DFT results

| crystal | space group | system | method | result |
|---|---|---|---|---|
| Ni3O4 | Cmmm | - | DFT-r2SCAN | volume 9.8 Å³/atom |
| orthorhombic LaGaO3 | - | (112) surface plane | DFT-r2SCAN | ionization potential 6.40 eV |